1. AgSn (R-3m): r2SCAN electronic density of states near the Fermi level (within about 0.2 eV) 0.321 states/eV per atom, energy difference ΔE with respect to the P3m1 phase -56.35 meV atom⁻¹
2. CMoNNb (R3m), -1% equibiaxial strain in (0001): WC electronic density of states near the Fermi level (within about 0.2 eV) 0.379 states/eV per atom, ⟨v_F⟩ 5.380 10⁵ m/s, E_strain 3.935 meV atom⁻¹, mean in-plane normal stress in the tension-positive convention -5.805 GPa
3. FeMnNi3Pt3 (Pmm2): LAK electronic density of states near the Fermi level (within about 0.2 eV) 0.352 states/eV per atom, near-E_F spin polarization -19.43 %, largest atomic spin magnetic moment 3.870 μ_B
4. AlCoMo (P31m): LDA electronic density of states near the Fermi level (within about 0.2 eV) 0.858 states/eV per atom
5. rocksalt BiY (Fm-3m): r2SCAN+SOC electronic density of states near the Fermi level (within about 0.2 eV) 0.139 states/eV per atom, G_VRH 35.92 GPa, modulus of elasticity (Hill average) 89.52 GPa, elastic stiffness constant C11 138.1 GPa, elastic stiffness constant C12 19.14 GPa, elastic stiffness constant C44 25.31 GPa
6. Co2NiSi6 (P-3m1), uniaxially strained by -2.4% along [0001]: PBE electronic density of states near the Fermi level (within about 0.2 eV) 0.239 states/eV per atom, E_strain 6.381 meV atom⁻¹, uniaxial stress σ (positive in tension) -6.297 GPa
7. AgO (P4_2/mmc), +0.8% equibiaxial strain in (001): LDA electronic density of states near the Fermi level (within about 0.2 eV) 0.432 states/eV per atom, ⟨v_F⟩ 3.648 10⁵ m/s
8. MoN2W (Pmm2), uniaxially strained by -1.5% along [100]: vdW-DF-cx electronic density of states near the Fermi level (within about 0.2 eV) 0.517 states/eV per atom, ⟨v_F⟩ 5.568 10⁵ m/s, E_strain 4.141 meV atom⁻¹, uniaxial stress σ (positive in tension) -8.941 GPa
9. AgSe3 (P4/mmm): PBE+D3(BJ) electronic density of states near the Fermi level (within about 0.2 eV) 0.434 states/eV per atom, ⟨v_F⟩ 10.78 10⁵ m/s
10. FeCoPtNi (Pmmm): PBEsol electronic density of states near the Fermi level (within about 0.2 eV) 0.759 states/eV per atom, ⟨v_F⟩ 3.585 10⁵ m/s, near-E_F spin polarization -38.74 %, largest atomic spin magnetic moment 2.847 μ_B
11. C3Hf2Ti (I4/mmm): PBEsol electronic density of states near the Fermi level (within about 0.2 eV) 0.138 states/eV per atom
12. AgCoZr4 (I422): PBEsol electronic density of states near the Fermi level (within about 0.2 eV) 1.241 states/eV per atom
13. ZrTiSe4 (I-4m2): PBEsol electronic density of states near the Fermi level (within about 0.2 eV) 0.264 states/eV per atom
14. Al2B3N4P (R3m): PBE+D3(BJ) electronic density of states near the Fermi level (within about 0.2 eV) 0.063 states/eV per atom
15. Hf2SSe (Imm2): PBEsol electronic density of states near the Fermi level (within about 0.2 eV) 0.074 states/eV per atom
16. WC-type MoN (P-6m2): PW91 electronic density of states near the Fermi level (within about 0.2 eV) 0.557 states/eV per atom, ⟨v_F⟩ 6.163 10⁵ m/s
17. MoReTe4 (P-6m2): LDA electronic density of states near the Fermi level (within about 0.2 eV) 0.660 states/eV per atom, largest atomic spin magnetic moment 0.000 μ_B
18. As2BaMo2 (I4/mmm), keeping the BaCr2As2 lattice: RPBE electronic density of states near the Fermi level (within about 0.2 eV) 0.739 states/eV per atom
19. CHfNTi (P4/mmm), +1% equibiaxial strain in (001): PBEsol electronic density of states near the Fermi level (within about 0.2 eV) 0.313 states/eV per atom, ⟨v_F⟩ 6.399 10⁵ m/s
20. Cu3Rh (Cmme), 2 GPa: PBE electronic density of states near the Fermi level (within about 0.2 eV) 0.732 states/eV per atom
21. Ti2Ru4PtAl3 (R3m), +3% uniaxial strain along [0001], other dimensions held: r2SCAN electronic density of states near the Fermi level (within about 0.2 eV) 0.336 states/eV per atom, uniaxial stress σ (positive in tension) 10.05 GPa
22. B2MnO6V (R-3): PBEsol electronic density of states near the Fermi level (within about 0.2 eV) 0.436 states/eV per atom, near-E_F spin polarization 100 %, largest atomic spin magnetic moment 4.109 μ_B
23. CuMgSe2 (R3m), +1% uniaxial strain along [0001]: RPBE electronic density of states near the Fermi level (within about 0.2 eV) 0.718 states/eV per atom, ⟨v_F⟩ 2.996 10⁵ m/s, E_strain 0.324 meV atom⁻¹, uniaxial stress σ (positive in tension) 0.482 GPa
24. ZrRuN2 (P4/mmm): PW91 electronic density of states near the Fermi level (within about 0.2 eV) 0.719 states/eV per atom, ⟨v_F⟩ 3.252 10⁵ m/s, near-E_F spin polarization -29.83 %, largest atomic spin magnetic moment 0.404 μ_B
25. SiC (P-6m2), started as WC type: PBE electronic density of states near the Fermi level (within about 0.2 eV) 0.293 states/eV per atom, ⟨v_F⟩ 10.63 10⁵ m/s
26. B19 IrMo, +2% strain along the [010] axis, no transverse cell relaxation: r2SCAN electronic density of states near the Fermi level (within about 0.2 eV) 0.673 states/eV per atom, ⟨v_F⟩ 5.722 10⁵ m/s, E_strain 11.01 meV atom⁻¹, uniaxial stress σ (positive in tension) 11.63 GPa
27. C2N3Nb4Zr (R3m), -0.8% equibiaxial strain in (0001): PBEsol electronic density of states near the Fermi level (within about 0.2 eV) 0.394 states/eV per atom, E_strain 2.219 meV atom⁻¹, mean in-plane normal stress in the tension-positive convention -3.973 GPa
28. Bi3Ga4P (P-43m): r2SCAN (remark: doubtful) electronic density of states near the Fermi level (within about 0.2 eV) 0.047 states/eV per atom
29. CZn2 (Pnnm): PBEsol electronic density of states near the Fermi level (within about 0.2 eV) 0.102 states/eV per atom
30. GePd3Pt3Si2 (P-6), keeping the Pd3Ni3GeSi2 lattice: RPBE electronic density of states near the Fermi level (within about 0.2 eV) 0.161 states/eV per atom
31. B2LiZn (P-6m2): PBEsol electronic density of states near the Fermi level (within about 0.2 eV) 0.156 states/eV per atom, ⟨v_F⟩ 10.32 10⁵ m/s
32. ScN (Fm-3m), +2% uniaxial strain along [111]: PBE electronic density of states near the Fermi level (within about 0.2 eV) 0.026 states/eV per atom